r2SCAN-D4//ωB97X-D3(BJ) run on Cl⁻ + HfCl3(CO)⁺ ion-pair channel of gas-phase HfCl4(CO) under electron impact (remark: not checked against measurements) finished: thermochemical threshold at 0 K = 8.27 eV
r2SCAN+rVV10 run on a-Si:H supercell of composition H12Si108 (hydrogen atomic fraction 10%), reaction Si-Si + NH3 → Si-NH2 + H-Si of one molecule with one Si-Si bond, cleaving one typical 2.37 Å bond, attacked Si 4-fold and leaving Si 4-fold coordinated by Si, angles to the bond at the leaving atom 90°, 96° and 116° (remark: a learned potential made the glass; some cells of the glass have a lower form; the highest of 2 saddles) finished: ZPE correction to the barrier measured from the separated reactants (free gas and empty glass) = 0.12 eV
r2SCAN+rVV10 run on AlMe2Cl adsorbed on bare α-Al2O3(0001), molecularly adsorbed at 0.73 per nm² finished: length of the shortest adsorbate-to-surface Cl-Al bond = 2.26 angstrom, length of the shortest adsorbate-to-surface C-Al bond = 2.11 angstrom, length of the shortest adsorbate-to-surface Al-O bond = 1.86 angstrom, maximum change in Al–Cl bond length upon adsorption = 0.349 angstrom, maximum change in Al–C bond length upon adsorption = 0.282 angstrom, maximum change in C–H bond length upon adsorption = 0.023 angstrom
DFT (r2SCAN) run on 3C-SiC in No. 216, Ir-for-C substitution, in the q = +1 charge state finished: d(Ir–Si) for the 4 closest Si atoms = 2.19 angstrom, longitudinal force constant ΦL(Ir–Si) for the 4 Si atoms nearest to Ir = 19.7 eV/Å²
r2SCAN ΔSCF run on Si2N2O in No. 36, Zn-for-Si substitution, charge -2, atom: N with 2 Si at 1.65 Å and 1 Zn at 1.95 Å, 2.0 Å from the defect (remark: such values missed their lab check) finished: N 1s binding energy shift with respect to the pristine bulk = -2.81 eV, initial-state N 1s binding-energy shift with respect to the pristine crystal = -2.67 eV, core-hole screening component of the nitrogen 1s XPS chemical shift vs. the defect-free crystal = -0.14 eV
r2SCAN+rVV10 run on isolated slab with 5 metal-atom layers built from bulk P21/c ZrO2 in the (-111) orientation, εxx = εyy = +3%, clean slab (remark: not checked against measurements; the k-mesh can miss a band edge) finished: electron affinity from the bulk CBM, averaged over both surfaces = 2.74 eV
PBE0-D3(BJ)//ωB97X-D3(BJ) run on the gas-phase dissociative electron attachment e⁻ + Mo(O)MeCl → Mo(O)Me⁻ + Cl (remark: not checked against measurements; a ground state's spin is unsure) finished: thermochemical threshold at 0 K = 3.75 eV
DFT (PBEsol) run on wurtzite GaN with Mg on 4.17% of the cation sites and Ge on 4.17% of the cation sites, stress-free, one quasi-random Ga44Mg2Ge2N48 cell (remark: not checked against measurements) finished: static dielectric constant perpendicular to c at fixed strain = 10.12, static relative permittivity εr along c at constant strain = 11.19
r2SCAN + Boltzmann transport with a constant mean free path run on silver subfluoride (Ag2F) in P-3m1, r2SCAN structure (remark: not checked against measurements) finished: transverse ordinary magnetoresistance Δρ/ρ0 (three-axis mean, B × mean free path = 100 T·nm) = 0.13 %, transverse ordinary magnetoresistance Δρ/ρ0 (three-axis mean, B × mean free path = 1000 T·nm) = 10 %, orbital magnetoresistance with field parallel to current (average of three axes, B times mean free path = 100 T nm) = 0.031 %, orbital magnetoresistance with field parallel to current (average of three axes, B times mean free path = 1000 T nm) = 2.5 %
LDA on r2SCAN geometries run on Si in No. 227, glide on (111) with slip vector 1/2[1-10], shuffle plane, n-type with a carrier density of 10×10²⁰ cm⁻³ (remark: not checked against measurements) finished: unstable stacking fault energy γ_usf with in-plane relaxation also allowed = 1253 mJ/m²
HSE06 ΔSCF run on SiO2 film on the Si(111) substrate, O atom (bonded to 1 H at 0.96 Å and 1 Si at 1.62 Å with an angle of 118°; 4.5 Å into the amorphous SiO2 from the interface) in a stack (remark: atoms' shifts narrowly missed their lab check; one small model of the interface) finished: O 1s binding energy shift relative to the average inside the amorphous SiO2 = 0.42 eV
hybrid DFT (HSE06) run on 2H-MoSe2 in P63/mmc, B on Mo's site, with the pure elements as reservoirs (remark: a lower state may be missing; a hybrid suits this metal reservoir poorly; not checked against measurements) finished: formation energy for EF in the middle of the band gap = 4.93 eV, ground-state defect charge for EF − EV = Eg/2 = -1 e, charge-state 0 formation energy (EF at the VB maximum) = 5.11 eV, charge-state -1 formation energy (EF at the VB maximum) = 5.64 eV
DFT (r2SCAN) run on Ir in No. 225, unsupported 0.77-nm-thick nanosheet with (100) faces, made, 4 atomic layers thick, top surface covered by an ordered hydrogen overlayer at 6.7 atoms nm⁻², T = 300 K, current ∥ [001] (remark: not checked against measurements) finished: ballistic electrical conductance per unit width with a rigid -0.2 eV shift of the Fermi level = 18.7 G₀/nm, ballistic electrical conductance per unit width with a rigid -0.1 eV shift of the Fermi level = 19.1 G₀/nm, ballistic electrical conductance per unit width with a rigid +0.1 eV shift of the Fermi level = 16.4 G₀/nm, ballistic electrical conductance per unit width with a rigid +0.2 eV shift of the Fermi level = 15.5 G₀/nm
r2SCAN+rVV10//rev-vdW-DF2 run on reaction AlH2(iPr-amd)* → AlH2* + iPr-amd* on Cu(111), iPr-amd: N,N'-diisopropylacetamidinate (remark: the same calculation in rev-vdW-DF2 missed its lab check; only an estimate, as no saddle converged) finished: activation energy from the adsorbed reactant = 1.82 eV, energy of the activated complex relative to the reactant in the gas phase = -0.46 eV
transition-state theory on ωB97M-V//r2SCAN+rVV10 run on amorphous HfO2 with 6.7 OH per 100 Å² of surface, reaction Hf(NMe2)4 → HfC8H24N4(H)* (in which the surface's O-H bond parts, with what it took from the surface in brackets; Hf(NMe2)4 = tetrakis(dimethylamido)hafnium) at a full inhibitor layer of trimethoxy(phenyl)silane (bound by SiPh(OMe)3 + H* → SiC8H11O2* + CH4O; 2.5 per nm²), less one molecule per cell,, 1.19 nm² supercell, gas pressure 10 Pa (remark: not checked against measurements; one patch of a glass that a learned potential made; the reference layer relaxed to a lower form; with estimated vibrations) finished: log10[k(250 °C)/s⁻¹] for the adsorbed precursor state reacting = 4.7
DFT (r2SCAN) run on c-In2O3, Si-for-In substitution paired with interstitial O, q = -1, 6-fold coordinated In site, host In–O bond lengths 2.13–2.23 Å finished: net Bader charge of one indium atom located 4.7 Å from the centre of the defect = 1.94 e, net Bader charge of one indium atom located 4.9 Å from the centre of the defect = 1.93 e
ωB97M-V//ωB97X-D3(BJ) run on gaseous GeCl2(PMe3), name: dichloro(trimethylphosphine)germanium (remark: not checked against measurements) finished: IP_vert = 8.37 eV, adiabatic ionization energy (AIE) = 7.80 eV, adiabatic electron affinity EA_ad = 0.60 eV, first VDE of the corresponding monoanion = 2.22 eV
r2SCAN-D4//ωB97X-D3(BJ) run on gas-phase abstraction from Al(CH3)3 by atomic chlorine to form Al(CH2)(CH3)2 and HCl finished: ΔH_rxn at 298 K = -34.0 kJ mol⁻¹
r2SCAN+rVV10 run on multilayer WSe2 (N = 5) with layer sequence AbA BcB AbA BaB AcA, stacking notation starts at the bottom, capitals mark anions (remark: not checked against measurements) finished: E_CBM(0.53 Γ→K) − E_vac (top side) = -3.862 eV, share of the CBM partial charge density in layer 1 from the bottom = 6 %, share of the CBM partial charge density in layer 2 from the bottom = 16 %, share of the CBM partial charge density in layer 3 from the bottom = 38 %, share of the CBM partial charge density in layer 4 from the bottom = 33 %, share of the CBM partial charge density in layer 5 from the bottom = 8 %
RPBE run on isolated Ni adatom on Co(0001) finished: shortest distance to an Co atom at the most stable adsorption site = 2.32 angstrom, adsorption height at the most stable site, measured from the clean surface's topmost atom = 1.79 angstrom, net Bader charge at the lowest-energy adsorption site = -0.04 e, adatom local spin magnetic moment, magnitude, by Hirshfeld analysis at the energetically most favourable site = 0.95 μB, hcp-site energy referenced to the fcc site = -0.113 eV
r2SCAN ΔSCF run on amorphous gallium zinc oxide with an atomic Ga:Zn ratio of 1:2, O atom (neighbours Ga at 1.86 Å (which has 4 O), Zn at 2.01 Å (4 O), Zn at 2.01 Å (4 O), Zn at 2.18 Å (4 O); 2.73 Å from the defect) at an O vacancy (charge +2; the missing O was bonded to 4 Zn; nearest metals Zn at 2.1 Å, Zn at 2.4 Å, Zn at 2.5 Å, Zn at 2.9 Å and Ga at 3.0 Å) (remark: not checked against measurements; a learned potential made the glass; includes a lasting rearrangement of the glass; without the cell's charged background, about 0.2 eV higher per unit of positive charge) finished: O 1s core-level binding energy shift relative to the O average in the defect-free film = 0.24 eV
LAK run on sodium tin arsenide NaSn2As2 in No. 166, geometry optimized at the r²SCAN level (remark: without dispersion, so weakly bound layers or chains may lie too far apart) finished: product of bulk resistivity and electron mean free path for current along a, with constant mean free path = 30.8 ×10⁻¹⁶ Ω m², c-axis ρ₀λ figure of merit in the constant-mean-free-path approximation = 66.4 ×10⁻¹⁶ Ω m², ρ0λ from the directionally averaged conductivity in the constant-mean-free-path approximation = 37.5 ×10⁻¹⁶ Ω m²
TASK run on an O vacancy with added 2 H near the interface of amorphous Al2O3 on amorphous InGaZn4O7, 0.7 Å into the amorphous Al2O3 from interface 1 (remark: one site in one model; one charge is only metastable; the same calculation in HSE06 missed its lab check) finished: defect level (+1/0) above EV of a-InGaZn4O7 = -0.50 eV
r2SCAN ΔSCF on r2SCAN+rVV10 geometries run on clean (0001) surface of ruthenium, N atom (in C2H6N; bonded to 2 C, and to 2 Ru of the surface) of the adsorbed product of the step Hf(NMe2)4 → Hf(NMe2)3* + NMe2*, areal coverage of 0.99 per square nanometer (remark: not checked against measurements; the product may have lower forms) finished: ΔBE(N 1s) vs. N bonded to 2 C and Hf in Hf(NMe2)4(g) after adding Φ of the adsorbate-free surface = 0.52 eV, initial-state shift ΔE_init(N 1s) relative to N bonded to 2 C and Hf in a free Hf(NMe2)4 molecule, corrected by adding the work function of the slab without adsorbate = 3.20 eV, final-state (screening) part of the N 1s shift (relative to N bonded to 2 C and Hf in gaseous Hf(NMe2)4, after adding the adsorbate-free surface's work function) = -2.68 eV
HSE06 ΔSCF on r2SCAN+rVV10 geometries run on low-cristobalite SiO2 (101) facet carrying trimethylsilyloxy groups at 2.4/nm² and OH at 2.4/nm², C atom (bonded to 2 H, C and Al; C-C 1.53 Å, C-Al 1.97 Å; one of 2 alike) of intact adsorbed AlEt3, areal coverage of 0.61 per square nanometer (remark: not checked against measurements; one of several forms of this termination) finished: C 1s CLS (ref. C bonded to 2 H, C and Al in AlEt3 gas) = -1.86 eV
ωB97M-V//ωB97X-D3(BJ) run on metathesis reaction PtCl2(CO)2 + SiH2Cl2 → PtHCl(CO)2 + SiHCl3 in the gas phase finished: κ_Eckart (highest TS, 100 °C) = 1, κ_Eckart (highest TS, 200 °C) = 1, κ_Eckart (highest TS, 300 °C) = 1, κ_Eckart (highest TS, 400 °C) = 1
LAK on r2SCAN geometries run on a-InGaZnO4 obtained at a quenching rate of 3 K ps⁻¹, Ga atom (bonded to 4 O at 1.80 to 1.91 Å), pristine structure from quench run 1 (remark: such values missed their lab check; a learned potential made the glass) finished: ⁷¹Ga quadrupole coupling C_Q (eQV_zz/h) = 24.5 MHz
r2SCAN+rVV10 run on H interstitial inside the layer of free-standing monolayer 2H-MoS2 finished: charge state with the lowest formation energy at midgap EF = 1 e
PBEsol ΔSCF on r2SCAN+rVV10 geometries run on clean (110) surface of molybdenum, C atom (bonded to 3 H and N; one of 8 alike) of intact adsorbed Hf(NMe2)4, areal coverage of 0.89 per square nanometer (remark: not checked against measurements; the hole is probably overscreened in this small cell; a charge-transfer final state, so the main line may lie higher) finished: ΔBE(C 1s) vs. C bonded to 3 H and N in Hf(NMe2)4(g) after adding Φ of the adsorbate-free surface = 0.22 eV
r2SCAN+rVV10 run on wurtzite Al0.75Sc0.25N with 16.7% La on the cation sublattice, (0001) epitaxial film, -3% biaxial strain, alloy modeled by one Al28Sc12La8N48 SQS, polarization reversal of 48 formula units along the lowest path found without constraints (remark: the saddle is unconfirmed) finished: volume per cation site (TS) = 25.22 Å³, c/a ratio at the saddle point = 1.677, computed Eg (at the transition state) = 2.4 eV
r2SCAN+rVV10 with HSE06 band edges run on indium phosphide InP, W interstitial (remark: a lower state may be missing; spin-orbit coupling matters here, and is left out; less sure for a partly filled d or f shell; a charge may not be stable) finished: triple donor level (3+/2+) above Ev = 0.44 eV, triple donor level (3+/2+) below Ec = 0.98 eV
LAK run on NiAsSe in No. 198, geometry optimized at the r²SCAN level finished: G/A (ballistic) across (001) = 0.481 ×10¹⁵ S/m², G/A (ballistic) across (110) = 0.435 ×10¹⁵ S/m², G/A (ballistic) across (111) = 0.444 ×10¹⁵ S/m²